* wurtzite ZnO co-doped with Li (4.17% of cation sites) and Ga (4.17% of cation sites), σ = 0, monodomain, single SQS configuration, Zn44Li2Ga2O48: HSE (remark: not checked against measurements) elastic constant C11 206 GPa, elastic constant C12 114 GPa, elastic constant C13 98 GPa, elastic constant C33 209 GPa, elastic constant C44 43 GPa
* the gas-phase dissociation GaMe3(OMe2)⁻ (in loosely held pieces) → GaMe2(OMe2)⁻ (as loosely held pieces) + CH3: ωB97M-V//ωB97X-D3(BJ) (remark: not checked against measurements; the ion is at best metastable; a dipole-bound anion wouldn't show in this basis) E_diss at 0 K 2.03 eV
* homogeneous gas-phase protolytic reaction between SiH(CH3)3 and HCl producing SiCl(CH3)3 and H2: PBE0-D3(BJ)//ωB97X-D3(BJ) reaction enthalpy ΔHr (298 K) -101.6 kJ mol⁻¹
* dried a-SiO2 with strained, exposed Si atoms and 1.4 free OH groups per nm², C atom (in C3H5O2; bonded to 2 O and C) of reacted EtCOOH (split into C3H5O2 (on Si) and H (on O)), surface concentration Γ = 0.69 nm⁻²: r2SCAN ΔSCF on r2SCAN+rVV10 geometries (remark: not checked against measurements; one small patch, and a learned potential made the glass; the surface is metastable, as it has a lower form; other products may be lower; less sure, as electrons probably drifted into a level that the hole pulls down) core-level C 1s binding-energy shift (relative to C bonded to 2 O and C in gaseous EtCOOH) -0.01 eV, final-state (screening) part of the C 1s shift (relative to C bonded to 2 O and C in gaseous EtCOOH) -0.98 eV
* antipolar Pbca phase of Hf0.5Zr0.5O2 with Gd substituted on 6.25% of the cation sites and 1.56% of the O sites vacant for charge compensation, Hf15Zr15Gd2O63 SQS supercell, one configuration, matched to the polar phase's (111) plane at 0% biaxial strain, own lowest-energy orientation: r2SCAN+rVV10 (remark: not checked against measurements) total energy difference with respect to the Pca2_1 ferroelectric film -12.4 meV per formula unit
* bare W(110), reaction MoCl5 → MoCl4* + Cl* at a full inhibitor layer of hexanethiol (bound by HexSH → C6H13S* + ½ H2; 6.1 per nm²), 1.48 nm² cell: rev-vdW-DF2//r2SCAN+rVV10 (remark: not checked against measurements; the inhibitors move aside, over an unknown barrier; the top may be a constrained point on the way into the layer) ETS − E(separated reactants) 2.91 eV, shift of the transition-state energy by the inhibitor, inhibited less uninhibited surface, each at its best site 9.05 eV
* ZrN (space group Fm-3m), free-standing 0.81 nm diameter [110] nanowire, 14 atoms per repeat, as Zr7N7: PBEsol on rescaled r2SCAN geometries (remark: another spin state competes) maximum atomic magnetic moment 0.37 μB, lowest site magnetic moment (largest moment taken as positive) -0.05 μB, net total of the atom-resolved magnetic moments (14-atom cell) 0.59 μB
* [B(C2H3O2)(OH)2]⁰(aq), trigonal planar, singlet, ligand bound by 1 carboxyl O; ligand, in any protonation state: acetate: B3LYP-D4/C-PCM with no outer waters boron–carboxyl oxygen bond length 1.412 Å, d(B–OH) 1.358 Å
* ScAl3 (space group Pm-3m), Rh substituting for Sc in an off-center position: r²SCAN relaxation volume V_rel calculated with a supercell of 216 lattice sites -4.4 Å³, d_min(defect–Al) 2.48 Å, displacement of the Rh defect atom from its site center 0.67 Å, Bader net charge of the rhodium atom forming the defect -2.86 e
* NiSi2 (space group Fm-3m), paired Ni and Si vacancies: GGA-PBEsol (remark: the same calculation in r2SCAN missed its lab check on diffusion in compounds; which defect holds an off-stoichiometry is unsure) diffusion activation energy Q, E_f + Em, stoichiometric composition at 300 °C 2.98 eV
* C substituting for Si at the (103)[010] symmetric tilt grain boundary in C11b WSi2, one solute atom per 1.00 nm²: GGA-PBEsol (remark: not checked against measurements) Rice-Wang change in work of separation per solute atom, solute left in its as-cleaved position (negative if embrittling) -0.70 eV
* Ir (space group Fm-3m), free-standing 2.22 nm thick (111) film, 10 atomic layers, 300 K, current along [10-1]: PBEsol on rescaled r2SCAN geometries (remark: not checked against measurements) width-normalised Sharvin conductance GSh/W 51.8 G₀/nm, ballistic conductance per unit area 1.81 ×10¹⁵ S/m², ratio of ballistic conductance per cross-sectional area to that of the bulk 0.887, CRTA conductivity divided by the bulk value at identical τ 0.728
* F-doped amorphous Ga-Zn-O (one F_O, Ga:Zn = 1:5), in place of an O atom that was bonded to four Zn atoms at 1.90, 1.95, 1.99 and 2.06 Å: DD-PBE0 (remark: a learned potential made the glass; not checked against measurements; one site in one model) V_O filling energy per ½F2 (charge 0 vacant, +1 occupied, εF at the CBM, negative if energy is released) -3.58 eV, V_O filling energy per ½F2 (charge +2 vacant, +1 occupied, εF at the CBM, negative if energy is released) -5.12 eV
* Cu2O(100) model of the Cu native oxide, with 5.6 bridging OH sites per nm², reaction Ru(EtCp)2 → C14H17Ru* + H* (by C-H scission, and then H2O leaves to the gas; Ru(EtCp)2 = bis(ethylcyclopentadienyl)ruthenium) at a full inhibitor layer of aniline (bound by aniline + OH* → C6H6N* + H2O; 4.2 per nm²), less one molecule per cell,, 1.43 nm² periodic slab, gas held at 10 Pa: transition-state theory on rev-vdW-DF2//r2SCAN+rVV10 (remark: not checked against measurements; with estimated vibrations) activation energy from the local Arrhenius slope for gaseous product desorption at 250 °C 0.85 eV, log10(k_des/s⁻¹) of the gaseous product at 250 °C 8.2
* intermediate in the gas-phase formation of SnHCl and AlH2Cl from SnCl2 and AlH3 via ligand exchange, total spin 0, having both the existing and the new bonds: r2SCAN-D4//ωB97X-D3(BJ) (remark: not checked against measurements) ΔH_298 with respect to the isolated reactants -141.1 kJ mol⁻¹
* a-InGaZnO4 (low density, 4.75 g/cc), O atom (neighbours Ga at 1.80 Å (which has 4 O), Zn at 1.90 Å (4 O), Zn at 2.01 Å (4 O); 1.72 Å from the defect) at an O vacancy (charge +2; the missing O was bonded to 1 In, 1 Ga and 1 Zn; nearest metals Zn at 1.7 Å, In at 2.3 Å, Ga at 2.3 Å, Ga at 3.3 Å and Zn at 3.5 Å): r²SCAN (remark: not checked against measurements; a learned potential made the glass; without the cell's charged background, about 0.2 eV higher per unit of positive charge; with the core hole its sign may differ) O 1s binding energy shift without final-state effects, relative to the O average in the defect-free film 0.66 eV, defect-induced initial-state shift in the O 1s binding energy of the same atom 0.92 eV